Simulation summary

Crystal; Symmetry; Theory; Remark; Result; observed
NdAlO3; R-3c, no. 167; r2SCAN; -; "ω_max 774 cm⁻¹; arithmetic mean of the phonon frequencies 387 cm⁻¹; Debye temperature θ_D from the average phonon frequency 742 K; largest gap in the vibrational density of states (VDOS) 0 cm⁻¹; zero-point energy 72.0 meV atom⁻¹; specific heat c_v at 298 K 0.418 J/(g K)"; -
SnS; P-1; r²SCAN+rVV10; -; "ω_max 294 cm⁻¹; ω_LO,max at Γ 292 cm⁻¹; arithmetic mean of the phonon frequencies 144 cm⁻¹; Debye temperature θ_D from the average phonon frequency 276 K; largest gap in the vibrational density of states (VDOS) 0 cm⁻¹; zero-point energy 26.7 meV atom⁻¹"; SnS (phase not stated): Debye temperature = 270 K (80 K)
Sr3InCrO6; R-3c, no. 167; r²SCAN+U; -; "ω_max 597 cm⁻¹; arithmetic mean of the phonon frequencies 295 cm⁻¹; Debye temperature θ_D from the average phonon frequency 565 K; largest gap in the vibrational density of states (VDOS) 0 cm⁻¹; zero-point energy 54.8 meV atom⁻¹; specific heat c_v at 298 K 0.432 J/(g K)"; -
Sc3AlN2; P63/mmc; r2SCAN; -; "ω_max 580 cm⁻¹; arithmetic mean of the phonon frequencies 323 cm⁻¹; Debye temperature θ_D from the average phonon frequency 619 K; largest gap in the vibrational density of states (VDOS) 23 cm⁻¹; zero-point energy 60.1 meV atom⁻¹; specific heat c_v at 298 K 0.635 J/(g K)"; -
NbSb3O8; Pc, no. 7; r2SCAN; -; "ω_max 870 cm⁻¹; ω_LO,max at Γ 868 cm⁻¹; arithmetic mean of the phonon frequencies 354 cm⁻¹; Debye temperature θ_D from the average phonon frequency 678 K; largest gap in the vibrational density of states (VDOS) 22 cm⁻¹; zero-point energy 65.7 meV atom⁻¹"; -
Ba2Zn2SbAsF2; P4mm, no. 99; r2SCAN; may be too low, without LO-TO splitting; ω_max 309 cm⁻¹; -
Co3FeSe4; Cm; r2SCAN; "has imaginary modes; may be too low, without LO-TO splitting"; ω_max 279 cm⁻¹; -
Zn3TeS2; Cc, no. 9; r2SCAN; -; "ω_max 330 cm⁻¹; ω_LO,max at Γ 330 cm⁻¹; arithmetic mean of the phonon frequencies 181 cm⁻¹; Debye temperature θ_D from the average phonon frequency 346 K; largest gap in the vibrational density of states (VDOS) 57 cm⁻¹; zero-point energy 33.6 meV atom⁻¹"; -